Task: estimate the TPSS result for NbPd2Cu [P4/mmm].
Answer: N(E) within ~0.2 eV of E<sub>F</sub> 1.867 states/eV per atom and Fermi velocity averaged over the Fermi surface 1.995 10⁵ m/s

Task: estimate the HSE06 result for SrAgSn3 [I4mm].
Answer: N(E) within ~0.2 eV of E<sub>F</sub> 0.268 states/eV per atom

Q: What does PBEsol give for SrAuIn<sub>2</sub>Ge [I4mm] (uniaxial [110] strain of +1%, laterally clamped)?
A: The N(E) within ~0.2 eV of E<sub>F</sub> is 0.268 states/eV per atom, the strain energy is 0.722 meV per atom and the uniaxial stress (tension positive) is 0.927 GPa.

Task: estimate the r2SCAN result for cubic Laves phase NbCo<sub>2</sub> (ε<sub>biax</sub> = +3% in the (001) plane, all other strains zero).
Answer: N(E) within ~0.2 eV of E<sub>F</sub> 1.612 states/eV per atom, strain energy 37.80 meV per atom and average in-plane stress (tensile positive) 14.93 GPa

Q: What does r2SCAN give for CoPd5 [P-62m] (remark: doubtful: the run may have ended in a false, metastable or unconverged electronic or spin state)?
A: The N(E) within ~0.2 eV of E<sub>F</sub> is 1.052 states/eV per atom and the electron spin polarization in an energy window around E<sub>F</sub> is -71.45 %.

Task: estimate the r2SCAN result for Pt<sub>5</sub>AlP [P4/mmm].
Answer: N(E) within ~0.2 eV of E<sub>F</sub> 0.136 states/eV per atom

Task: estimate the r2SCAN result for In<sub>4</sub>SSe [C2/m] (+2% (001) biaxial strain).
Answer: N(E) within ~0.2 eV of E<sub>F</sub> 0.270 states/eV per atom, strain energy 2.201 meV per atom and average in-plane stress (tensile positive) 0.619 GPa

Task: estimate the vdW-DF-C09 result for Al5Ge [Cmmm].
Answer: N(E) within ~0.2 eV of E<sub>F</sub> 0.401 states/eV per atom